Simulation summary

Experimentally, BeTe (F-43m) has a density of 5.09 g/cm³ and a cohesive energy of 661 kJ/mol (heats of formation). According to r2SCAN+rVV10, NiAs-type beryllium telluride has a crystallographic density Dx of 5.89 g/cc, a formation energy ΔEcp relative to the most competing phases of 544 meV atom⁻¹, a crystal binding energy relative to isolated atoms of 3.10 eV/atom and a density of states at the Fermi level of 0.12 per eV per atom.